## non-crystalline HfSiO4, reaction Si-O + HCl → Si-Cl + H-O of one molecule with one Si-O bond, one low-TS site: 1.57 Å Si–O bond, target Si with 4 O nearest neighbours, departing O with 1 Si and 1 Hf nearest neighbours at an angle of 163° to the bond, after reaction (product)
r2SCAN+rVV10 results
remark: a learned potential made the glass; other bonds change too; the molecule splits at another bond first; the attacked bond doesn't fully break
Bader charge on Si at the site of attack: 3.21 e
atoms-in-molecules (AIM) net charge of the leaving oxygen: -1.42 e
net atomic charge of the molecule's Cl from Bader analysis: -0.74 e
atoms-in-molecules (AIM) net charge of the transferred hydrogen: 0.65 e

## amorphous In-Ga-Zn oxide (In:Ga:Zn = 2:1:1), H atom (neighbours Ga at 1.70 Å (which has 4 O), In at 2.04 Å (2 O); nearest O at 2.54 and 2.68 Å) at an O vacancy holding one H (charge 0; as H on metal; the missing O was bonded to 1 In, 1 Ga and 1 Zn; nearest metals Ga at 1.7 Å, Zn at 1.9 Å, In at 2.5 Å, In at 3.7 Å and In at 3.9 Å)
DFT (r2SCAN) results
remark: not checked against measurements; a learned potential made the glass; it may ionize in a larger cell; this form is never the stable one in HSE06
¹H Fermi contact hyperfine coupling: 80.8 MHz
principal value of A(¹H) with the smallest magnitude: 75.4 MHz
¹H A-tensor principal value (middle by absolute value): 77.2 MHz
¹H A-tensor principal value (largest by absolute value): 89.8 MHz

## isolated Sb adatom on the clean, W-terminated WC(0001) surface
transition-state theory on rev-vdW-DF2 with r2SCAN+rVV10's prefactor results
remark: the same calculation in r2SCAN+rVV10 missed its lab check on barriers
single-path hopping rate in the most favourable direction at 25 °C: 33000 s⁻¹
single-path hopping rate in the most favourable direction at 100 °C: 1.2e+06 s⁻¹
single-path hopping rate in the most favourable direction at 250 °C: 6.6e+07 s⁻¹
single-path hopping rate in the most favourable direction at 400 °C: 6.2e+08 s⁻¹

## reactant complex of the gas-phase abstraction Pt(acac)2 + Cl → Pt(CH3C(O)CHC(CH2)O)(acac) + HCl, doublet; acac: acetylacetonate
ωB97M-V//ωB97X-D3(BJ) results
remark: not checked against measurements
enthalpy at 298 K with respect to the infinitely separated reactants: -123.9 kJ mol⁻¹

## zinc-blende InP (F-43m), N on P's site next to O on P's site, charge 0, spin 1/2, about Cs symmetry, nucleus: In with 1 N at 2.23 Å and 3 P at 2.58 to 2.59 Å, 3.72 Å from the atom with the most spin
hybrid DFT (HSE06) results
Voronoi spin population of the atom: 0.017 electrons
net s-electron spin within the atom's projector augmented-wave sphere: 0.007 electrons
p-orbital spin population in the atom's PAW sphere: 0.013 electrons
d contribution to the site's PAW-sphere spin magnetisation: 0.002 electrons

## C (Fd-3m), O_C at a 60-degree perfect dislocation, Burgers vector 1/2⟨110⟩, line along ⟨110⟩, glide plane (111), core structure: glide set, with a 5/7 ring and its core atoms paired along the line, one defect per 10.1 Å of line
HSE06 on r2SCAN geometries results
remark: the same calculation in r2SCAN missed its lab check in Si
defect–dislocation binding energy at EF = EV + 0.05 eV, positive for attraction: 3.72 eV
defect–dislocation binding energy at EF = EV + 4.3 eV, positive for attraction: 5.33 eV

## elementary step TaI2* → TaI* + I* on the Al termination of Al3Ta(110) at 9.3 nm⁻² C precoverage, cell cross-section 1.4 nm^2
r2SCAN+rVV10//rev-vdW-DF2 results
remark: the same calculation in rev-vdW-DF2 missed its lab check on clean surfaces' barriers; the surface itself rearranges; the layer rearranges into a lower form than its reference; the layer has a lower arrangement that the search missed; counts from the reactant's rearranged layer; the top may be too high, as its layer is in a higher form than the reactant's; the search may have missed a lower arrangement of the layer; may include a further rebuilding of the surface
reverse Ea relative to isolated adsorbed products: 1.11 eV

## RP Ba4Zr3O10, (001) film at 0% biaxial strain, space group Cmce, the ideal Ruddlesden-Popper cell's axes a ≤ b, single domain at 0 K and fixed strain
DFT-PBEsol results
remark: not checked against measurements; its symmetry isn't settled
smallest principal component of the static permittivity tensor: 30.3
intermediate principal component of the diagonalized static dielectric tensor: 48.3
largest eigenvalue of the static dielectric tensor: 58.5

## α-Al2O3 (0001) (hydroxylated, bridging OH: 15.3 nm⁻²), surface O atom (bonded to H and 2 Al, and to Ni of the adsorbate; donating 2 H bonds to O; level with the adsorbate-free surface's top heavy atom; one of 2 alike) beside the adsorbed product of the step O-H* + NiCp2 → O-Ni(C5H5)* + CpH, at a coverage of 0.73/nm²
PBEsol ΔSCF on r2SCAN+rVV10 geometries results
remark: its lab check passed, but had no case like this; the product may have lower forms
binding energy Eb of the oxygen 1s level with respect to the vacuum level of the surface without adsorbates (calibrated to one measured line): 535.47 eV
O 1s BE shift from the substrate signal: 1.13 eV

## Mn-doped rocksalt ZnO with 33.3% of the cation sites substituted, cell and ions relaxed to zero stress, single Zn32Mn16O48 SQS cell
DFT (r2SCAN) results
remark: the same calculation in r2SCAN+rVV10 missed its lab check; an electronic state is unsure; a structure has almost no gap, so the k-mesh may be too coarse
energy referenced to the wurtzite polymorph: 132.9 meV per formula unit

## diffusion of F through the fcc Ir lattice
DFT (r2SCAN) results
remark: this method missed its lab check
Q (formation + migration): 2.94 eV

## Q³ α-cristobalite SiO2(101) surface (4.9 SiOH nm⁻²), band of the symmetric Si-O stretch of O bonded to C and Si (mixed with the skeletal bend at Si bonded to C and three O; one mode per cell) at the reacting site after the step O-H* + Si(nPr)(OMe)3 → O-Si(nPr)(OMe)2* + MeOH, supercell cross-section 1.6 nm²
r2SCAN+rVV10 results
remark: the product may have lower forms
participation of the named motion in the band: 41 %

## a-In–Ga–Zn–O with cation ratio In:Ga:Zn = 2:3:1, Ga atom (with a share of the trapped electrons; neighbours O at 1.87, 1.87 and 1.88 Å; nearest metal Ga at 2.44 Å; 1.56 Å from the defect) at an O vacancy (charge 0; the missing O was bonded to 2 Ga and 1 Zn; nearest metals Ga at 1.6 Å, Ga at 1.7 Å, Zn at 2.7 Å, Ga at 3.4 Å and Zn at 3.5 Å)
HSE06 on r2SCAN geometries results
remark: such values missed their lab check; a learned potential made the glass
C_Q(⁷¹Ga): -20.1 MHz
asymmetry parameter of the nuclear quadrupole interaction: 0.56

## O_N-doped cubic BN (F-43m) at 6.25% N-site occupancy (5.3×10^21 cm^-3), neutral dopants on a regular lattice, r2SCAN cell of the dopant-free crystal, SOC off
HSE06 on r2SCAN geometries results
remark: not checked against measurements
EF − EC (rigid-band approximation, undoped host at the same electron concentration): 1.160 eV
density of states at the Fermi energy for a rigid-band model of the pristine host with equal electron density: 7.8e+21 per eV per cm³

## Zn4SeS3 (P-43m), Co(Zn), ordered alloy, under the most favorable growth conditions for the defect, Δμ_Co = 0 eV and Δμ_Zn = -0.91 eV relative to the elemental phases
r2SCAN with HSE06 band edges results
remark: not converged with the cell's size; not checked against measurements
E_f(q = +1, EF = E_VBM): 0.10 eV

## 2H-WSe2 (P63/mmc), P on Se's site, net spin 1 μB at charge 0 and 0 μB at charge -1
DFT (r2SCAN) results
remark: depends on the cell's size
configuration-coordinate difference ΔQ between the q = 0 and q = -1 equilibrium geometries: 0.73 amu^½ Å
ΔR_max between charge states 0 and -1: 0.03 Å

## β-Si3N4(0001) (OH: 6.0 nm⁻², NH: 6.0 nm⁻²), etch step (*N)Si(OH)3 + H2O(g) → *NH + Si(OH)4(g) (H2O breaking the last Si-N back bond, with a neighbouring group of the surface as the proton's relay; once the site has reacted with 2 H2O), supercell cross-section 1.50 nm²
HSE06-D3(BJ)//r2SCAN+rVV10 with a ωB97M-V cluster correction results
remark: r2SCAN+rVV10 missed its lab check on barriers; the reference surface relaxed to a lower form; the surface is metastable, as it has a lower form
barrier height ΔE‡ above the adsorbed pre-reaction complex: 1.89 eV
ETS (relative to separated reactants): 1.29 eV
reverse barrier from the adsorbed products: 2.00 eV

## rutile SnO2 (P42/mnm), Sb on Sn's site next to a vacancy of O, in its lowest form at each charge
DD-r2SCAN results
remark: the pair may not be bound; its two charges lie on unlike sites or axes; not checked against measurements
transition level (+3/+1) above Ev: 2.22 eV
∂(ε(+3/+1) − E_VBM)/∂P: -1 meV/GPa
pressure coefficient of the depth of the (+3/+1) charge transition level below the conduction band edge: 55 meV/GPa

## the reaction CH2CCHC* → CH2C* + CHC* on Al-terminated Ni2Al3(10-11)
optB88-vdW//rev-vdW-DF2 results
remark: not checked against measurements
reaction energy with each species adsorbed separately: 0.10 eV

## H-terminated Si(111) with one H per top-layer Si atom, etch step (*Si)SiI3 + I(g) → *Si• + SiI4(g) (I• breaking the last Si-Si back bond; once the site has reacted with 2 HI), 1.15 nm^2 surface supercell
r2SCAN+rVV10 results
remark: other bonds change too; without the halogen atom's spin-orbit coupling
ZPE(separated products) − ZPE(separated reactants): 0.00 eV

## fluorinated anatase TiO2(001), with 4.7 terminal F per nm², etch step *TiF + HCl(g) → *TiF-Cl + H (on 1 O) (HCl splitting its H-Cl bond), 1.28 nm² cell
rev-vdW-DF2//r2SCAN+rVV10 results
remark: not checked against measurements; a higher saddle may lie on the way; the saddle covers only a later part of the step; the saddle covers only part of the step
reverse reaction barrier: 0.60 eV

## HfZrO4 (Pc), (N(O) + Sr(Hf)) complex, polar orthorhombic phase, Hf and Zr in alternate (001) planes, charge +2, spin 1/2, on the O site with 2 Hf and 1 Zr at a mean 2.11 Å, about C1 symmetry, nucleus: O with 1 N at 1.35 Å, 2 Hf at 2.35 Å and 2 Zr at 2.48 to 2.51 Å, 1.35 Å from the atom with the most spin
hybrid DFT (HSE06) results
isotropic ¹⁷O hyperfine constant A_iso: -18.6 MHz
¹⁷O dipolar hyperfine coupling T (A∥ = a_iso + 2T): -30.6 MHz
¹⁷O quadrupole coupling constant: -11.7 MHz
nuclear quadrupole coupling asymmetry η: 0.28
Voronoi spin population of the atom: 0.162 electrons
net s-electron spin within the atom's projector augmented-wave sphere: 0.003 electrons

## amorphous In-Ga-Zn oxide (In:Ga:Zn = 1:3:2), nearest metal to an H on metal at an O vacancy holding two H (charge 0)
HSE06 on r2SCAN geometries results
remark: such values missed their lab check; a learned potential made the glass; some sites aren't minima in HSE06; some sites include a lasting rearrangement of the glass
arithmetic mean of the unsigned ⁷¹Ga quadrupole couplings C_Q (eQV_zz/h) at 10 such gallium sites: 18.9 MHz
lowest absolute value of e²qQ/h (C_Q) for ⁷¹Ga among 10 such sites occupied by gallium: 8.5 MHz
⁷¹Ga nuclear quadrupole coupling constant C_Q (largest absolute value, 10 sites with Ga in that position): 28.9 MHz
⁷¹Ga NMR C_Q magnitude spread (1σ, 10 sites where that atom is Ga): 7.3 MHz

## substitutional P at a site 2.3 Å below the Ru(10-11) surface
rev-vdW-DF2 results
vertical position of P above the clean surface's outermost atoms: -2.61 Å
P offset from the lattice site: 0.34 Å
distance between P and the closest Ru atom: 2.34 Å
Bader effective charge of P: -0.12 e
max. host atom displacement: 0.53 Å